First-principles data

formula  symmetry  system  theory  remark  result
orthorhombic Ti2N2O  Cmc2_1, #36  -1.5% (010) biaxial strain  AM05  -  electron band mass 0.85 m_e
HfP2S6  Fdd2  -  DFT (LDA)  doubtful: it includes the strain energy of another functional's geometry  formation energy per atom -0.7 eV/atom
tetragonal Ti2CaBaO6  P4/mmm, #123  -1% uniaxial strain parallel to [110]  PET-OMAD-S (machine-learned potential)  -  E_strain 1.026 meV per atom; uniaxial stress (+ tensile, − compressive) -2.789 GPa
trigonal chromium diselenide  P-3m1, #164  +2% uniaxial strain parallel to [11-20]  rVV10  -  average Poisson strain -0.599 %
NaCl-type tin monophosphide  -  -4.5% [001] uniaxial strain, lateral dimensions fixed  vdW-DF2  without LO-TO splitting  top zone-centre optical mode 153 cm⁻¹
orthorhombic ordered GaP0.75As0.25  Amm2, #38  -  DFT (r2SCAN)  -  orientationally averaged effective hole mass (harmonic average) 0.200 m_e
TiB  Pnma  +1.6% biaxial strain in the (001) plane  DFT (LDA)  -  density of states within about 0.2 eV of the Fermi energy 0.519 states/eV per atom
monoclinic AlGaB2N4  Cm, #8  -1% (100) biaxial strain  DFT (r2SCAN)  -  orientationally averaged effective hole mass (harmonic average) 0.742 m_e; E_strain 3.414 meV per atom; ⟨σ_∥⟩ (tension positive) -6.268 GPa
trigonal ordered ZnS0.5Te0.5  P3m1, #156  -0.75% (11-20) biaxial strain  DFT-PBEsol  -  lowest zone-center optical phonon frequency (negative if imaginary) 44.78 cm⁻¹
trigonal Hg3SSeTe  P3m1, #156  -  DFT-PBE  doubtful  G_Hill 11.66 GPa; E_VRH 31.92 GPa; C11 58.02 GPa; C12 32.87 GPa; C13 28.10 GPa; C33 69.09 GPa
WTaTe4  -  ultrathin sheet  WC  -  density of states within about 0.2 eV of the Fermi energy 0.689 states/eV per atom
tetragonal Ni3Pt4Co  P4mm, #99  -  DFT-PBEsol  -  density of states within about 0.2 eV of the Fermi energy 1.308 states/eV per atom; spin polarization near E_F -55.79 %; maximum spin magnetic moment on a single atom 1.957 Bohr magnetons
rhombohedral ordered InP0.8Sb0.2  R3m, #160  -2% (11-20) biaxial strain  DFT-PBEsol  -  V/N 26 Å³ per atom
nickelous chloride  -  ultrathin sheet  hybrid DFT (HSE06)  -  maximum spin magnetic moment on a single atom 1.616 Bohr magnetons
PbGePBr  Pmn21  +2% biaxial strain in the (010) plane  rev-vdW-DF2  -  V/N 26 Å³ per atom
Co3NiAl4  R3  -0.5% uniaxial strain along [11-20]  DFT (LDA)  -  density of states within about 0.2 eV of the Fermi energy 0.777 states/eV per atom